When the magnesium zirconium oxide MgZrO3 (No. 148) is calculated with OFR2, the calculated band gap is 4.70 eV.
When palladium incorporated on the indium sublattice (Pd_In) in indium sulfide In2S3 (No. 167) (6.25% Pd) is calculated with r2SCAN meta-GGA, the total spin moment per cell is 0.992 μ_B and the highest spin magnetic moment among all atomic sites is 0.464 μ_B.
When a (010)-oriented surface of Y3Pt2PdIn2Sn (No. 38) (19.9 Å film) is calculated with r2SCAN meta-GGA, the mean nearest-neighbor separation is 2.837 Å, the vertical distance between the film's topmost and bottommost nuclei is 18.26 Å and the minimum nearest-neighbour distance is 2.724 Å.
When a (100)-oriented surface of Sr-Mg-Ga compound SrMg4Ga2 (No. 65) (11.3 Å film) is calculated with MS0, the vacuum work function is 3.65 eV.
When Nb substituting for Hf (next to 2 S, 2 Se and 2 Te) in Hf2S2SeTe (Pm) (1 in 8) is calculated with r²SCAN+D3(BJ), the a-axis length is 6.369 Å, the b-axis lattice constant is 3.676 Å, the lattice parameter c is 6.417 Å, the average of the 6 shortest interatomic distances from the doping site is 2.664 Å and the ΔV_atom/V_atom is -1.625 %.
We ran r2SCAN meta-GGA on the Zr-Cu-Sn compound ZrCu2Sn (No. 194) and found that its ΔEf is -0.31 eV atom⁻¹.
When Sc3Se2S (No. 71) is calculated with r²SCAN+SOC, the near-Fermi-level density of states (DOS, window half-width ≈ 0.2 eV) is 0.515 states/eV per atom.
When the niobium tin carbide Nb3SnC (No. 63) is calculated with r2SCAN meta-GGA, the near-Fermi-level density of states (DOS, window half-width ≈ 0.4 eV) is 0.552 states/eV per atom.
We ran DFT (PBEsol) on a (010)-oriented surface of tantalum oxide TaO2 (No. 14) (4.8 Å film) and found that its ionization potential (IP) is 4.87 eV.
When La substituting for Ba (next to 5 Ba and 4 Ga) in Ba4AuGa (P4/mmm) (1 in 16) is calculated with AM05 (remark: doubtful: it includes the strain energy of another functional's geometry), the ΔE_sub is 0.06 eV.
When a neutral silver vacancy (V_Ag) (next to 6 Ag and 6 Pd) in Pd-Ag compound Pd7Ag5 (No. 25) (36-atom cell) is calculated with DFT (PBEsol), the near-Fermi-level density of states (DOS, window half-width ≈ 0.4 eV) is 0.884 states/eV per atom.
We ran DFT (PBEsol) on a (100)-oriented surface of CdZn2SeTe2 (No. 119) (4.3 Å film) and found that its surface energy is 0.26 J m-2.